Calculated properties

Compound & Space group & Case & Theory & Remark & Result \\
\hline
ordered W$_{0.75}$Mo$_{0.25}$S$_{0.75}$Se$_{1.25}$ & P3m1 & -1.2% biaxial strain in the (0001) plane & GFN1-xTB (tight binding) & - & electron effective mass 0.90 electron masses \\
Hg$_{2}$RbBO$_{3}$F$_{2}$ & R32 & - & DFT (PBE) & doubtful & hole mass (harmonic mean over directions) 2.243 m_e \\
LiAgO & F-43m & - & r2SCAN meta-GGA & - & volume 13 Å³ per atom \\
ruthenia & - & two-dimensional structure & r²SCAN+rVV10 & - & density of states within about 0.2 eV of the Fermi level 1.000 states/eV per atom \\
AgCuTa$_{2}$O$_{6}$ (silver copper tantalum oxide) & R32 & +1% uniaxial strain along [0001], other dimensions held & PET-OMat-S (machine-learned potential) & - & energy relative to the unstrained cell 0.959 meV/atom; uniaxial stress, positive in tension 2.621 GPa \\
WTi$_{2}$Si$_{2}$Ge$_{4}$ & C2 & +0.8% uniaxial strain along [010] & MACE-MPA-0 (machine-learned potential) & - & energy relative to the unstrained cell 0.705 meV/atom; uniaxial stress, positive in tension 1.854 GPa \\
BaNCOCl & P2$_{1}$/m & - & DFT (PBE) & - & density 3.571 g/cm³; mean distance to the nearest neighbour 1.923 Å; lattice constant a 5.581 Å; lattice constant b 4.518 Å; lattice constant c 8.065 Å; β of the conventional cell 100.8 ° \\
Ru2CoPdSi8 & P2/m & - & r²SCAN+rVV10 & doubtful: it includes the strain energy of another functional's geometry & formation energy -0.3 eV per atom \\
gallium(III) antimonide & - & - & r2SCAN meta-GGA & - & volume 29 Å³ per atom \\
YP & Fm-3m & - & MACE-MPA-0 (machine-learned potential) & - & shear modulus (Hill average) 62.25 GPa; Young's modulus (Hill average) 152.8 GPa; elastic constant C11 215.4 GPa; elastic constant C12 32.49 GPa; elastic constant C44 47.90 GPa; Poisson's ratio (Hill average) 0.228 \\
TiMoRu$_{2}$ intermetallic & P4/mmm & - & AM05 & without LO-TO splitting & highest zone-center phonon 285 cm⁻¹ \\
ScInNP & P3m1 & +2.25% biaxial strain in the (0001) plane & GW (G₀W₀@PBE) & - & theoretical smallest direct gap 2.085 eV \\